Calculated properties

[harmonic transition-state theory on optB88-vdW//rev-vdW-DF2] reaction HfH(NH2)(Cp)* → HfH(Cp)* + NH2* on Hf/N-terminated HfN(100) (remark: the same calculation in rev-vdW-DF2 missed its lab check on barriers): log10 of the forward rate coefficient in s⁻¹ at 200 °C = -0.3, log10 of the forward rate coefficient in s⁻¹ at 300 °C = 2.0, log10 of the forward rate coefficient in s⁻¹ at 400 °C = 3.6, log10 kb (s⁻¹ per site, unit coverages) at 300 °C = 10.2
[RPBE] B diffusion along the Σ3 (110) twist grain boundary in bcc W (remark: the same calculation in r2SCAN missed its lab check): energy of B in the substitutional position above its ground-state configuration there = 1.43 eV, relative energy of interstitial B, referenced to the most stable B state there = 0.00 eV
[PBEsol at r²SCAN's lattice] monoclinic ZrO2 (P21/c), Ge on Zr's site next to N on O's site, charge +4, at a 3-fold site of O, C1 symmetry: d_min(N–O) at the defect = 1.296 angstrom
[r²SCAN] beta-silicon carbide, Sc atom occupying a Si lattice site, net magnetization 1 μB (q = 0), 0 μB (q = -1) (remark: from an extrapolated curve; such values missed their lab check): Franck–Condon relaxation energy in charge state 0 after a vertical transition from charge state -1 = 0.31 eV, Huang-Rhys parameter for charge state 0, from the relaxed geometry of charge state -1 = 6.1
[r²SCAN] alpha-germanium, substitutional Er, q = +1, with off-site relaxation of the erbium atom (remark: rough, as its electronic state depends on the k-points; its structure depends on the supercell's size): d(Er–Ge) for the 2 closest Ge neighboring Er or its starting site = 2.69 angstrom, erbium–germanium separation for the 3rd to 4th closest Ge atoms in the combined coordination environment of Er and its starting site = 2.83 angstrom
[HISS] diamond cubic silicon, complex formed by substitutional Au and substitutional Sn, net magnetization 2 μB (q = +1), 1 μB (q = 0) (remark: the spin is unsure; such values missed their lab check): vertical PL energy, conduction band electron captured by the defect at q = +1 = 0.80 eV, vertical photoionisation energy for electron release from charge state 0 = 1.13 eV, vertical emission energy for radiative capture of a hole by the defect in charge state 0 = 0.29 eV, vertical excitation energy from the VBM to the defect level, initial charge state +1 = 0.62 eV
[HSE06-D3(BJ)//r²SCAN+rVV10 with a ωB97M-V cluster correction] α-cristobalite SiO2(101) slab with 4.9 single Si–OH groups per square nanometer of surface, reaction O-InEt2* + NH3 → O-InEt(NH2)* + C2H6 (co-reactant's ligand exchange; following O-H* + InEt3 → O-InEt2* + C2H6; the grafted In is bonded to one O and one OH of the surface), computational cell spanning 1.63 nm^2 (remark: not checked against measurements): net energy change from isolated reactants to isolated products = -0.55 eV, reaction energy ΔEr before product desorption, referenced to the separated reactants = -0.80 eV, desorption energy of the gas-phase product = 0.25 eV
[HSE] an O vacancy near the interface of orthorhombic Hf0.5Zr0.5O2(100) on amorphous Al2O3, 2.9 Å into the amorphous Al2O3 from interface 2, at a site bonded to 3 Al (remark: one site in one model; one charge is only metastable; the glass itself may hold the carrier; a lower structure may be missing; this method missed its lab check; includes rebonding): frozen-geometry +1 → +2 transition level above the valence-band top of orthorhombic Hf0.5Zr0.5O2 = 3.26 eV, structural relaxation energy after vertical charging, q = +1 to q = +2 = 2.36 eV, configuration-coordinate difference ΔQ between the +2 and +1 charge states = 10.5 amu^½ Å
[PBE0-D3(BJ)//ωB97X-D3(BJ)] reactant complex (RC) of the protolysis Ta(CH3)3Cl2(g) + HCOOH(g) → Ta(HCOO)(CH3)2Cl2(g) + CH4(g), calculated as a singlet (remark: not checked against measurements): enthalpy at 298 K with respect to the infinitely separated reactants = -32.6 kJ mol⁻¹
[TASK on r²SCAN+rVV10 geometries] 2H polytype of MoSe2 (P63/mmc) with chlorine replacing 6.25% of the selenium (2.0×10²¹ dopant atoms per cm³), bulk, neutral dopants in a periodic supercell, pristine r2SCAN+rVV10 lattice constants, 3m site symmetry, SOC neglected (remark: not checked against measurements; another form is close in energy, and other methods may prefer it; its carriers are neither clearly free nor bound; the conduction band edge is ill-defined): shift ΔE of the lowest CBM-derived majority-spin level upon doping = -0.619 eV, share of spectral weight held by the lowest level resulting from the splitting of the majority-spin CBM = 13 %, energy change from undoped to doped crystal for the second-lowest majority-spin sublevel of the conduction band minimum = -0.163 eV, w2 of the split conduction band minimum (majority spin) = 53 %, doping-induced shift of the third-lowest level into which the conduction band edge splits, majority spin = 0.066 eV, spectral weight of the third-lowest CBM-derived level (majority spin) = 13 %
[r²SCAN] cubic zinc sulfide, Ni diffusing interstitially, path: the lowest for long-range travel, charge 0 (remark: not checked against measurements): lowest eigenvalue of the saddle-point elastic dipole tensor relative to the orientation-averaged ground state (positive for lattice expansion) = -1.9 eV, ΔP2 (ΔP1 ≤ ΔP2 ≤ ΔP3), principal values of the saddle-point elastic dipole minus the orientation-averaged ground-state dipole, positive = expansive = -1.8 eV, highest principal value of the activation elastic dipole tensor (saddle point minus orientation-averaged ground state, positive for expansion) = 4.3 eV
[r²SCAN + one-dimensional multiphonon theory with HSE06 coupling] sphalerite-type cadmium telluride, Ta atom occupying a Cd lattice site, net magnetization 1 μB (q = +2), 2 μB (q = +1) (remark: other routes probably dominate; such values missed their lab check badly, and real capture can be far faster): σn(T = 300 K) for direct multiphonon capture of an electron at a defect of charge +2 = 2.8e-21 cm², hole capture cross section by direct multiphonon emission at 300 K for the defect in charge state +1 = 6.5e-22 cm²
[ωB97M-V/C-PCM//B3LYP-D4] aqueous acid etch step on an oxidized Ge nitride surface (cluster GeF3-NH2, Ge-N bond hydrolyzed with H3O⁺), explicit solvation by 3 further H2O, 1 mol dm⁻³ etchant, by an associative mechanism (remark: this method missed its lab check): ΔG‡(TS4) vs. separated reactants, Ge-N breaks, 2 H transfers, 25 °C = 43.8 kJ mol⁻¹, relative Gibbs energy of the post-reaction complex (25 °C, separated reactants as zero) = -67.4 kJ mol⁻¹
[PBEsol ΔSCF on r²SCAN+rVV10 geometries] amorphous Al2O3 with a surface OH density of 7.2 nm⁻², Cl atom (in Cl3Ti; bonded to Ti; one of 3 alike) of the adsorbed product of the step O-H* + TiCl4 → O-TiCl3* + HCl, surface coverage 0.90 nm⁻² (remark: its lab check passed, but had no case like this; one small patch, and a learned potential made the glass; the surface is metastable, as it has a lower form; the product may have lower forms): Cl 2p3/2 binding energy (referenced to the vacuum level of the adsorbate-free surface, calibrated to one measured line) = 204.11 eV
[DD-PBE0 on HSE06 geometries] baddeleyite-type hafnium oxide, complex formed by a Nb atom occupying a Hf lattice site and a Si atom occupying a Hf lattice site, charge -1, spin 1, about C1 symmetry, nucleus: Hf with 7 O at 2.04 to 2.27 Å, 3.3 Å from the atom with the most spin: atomic spin population (Voronoi partitioning) = 0.004 electrons
[r²SCAN] TiAl (P4/mmm), L10 structure, in uniaxial strain normal to (100), lateral lattice held (remark: run without spin, though a magnetic state lies lower at the highest stress; past the first instability in r2SCAN): ρv² of the slowest elastic wave at 21% elongation = 4.3 GPa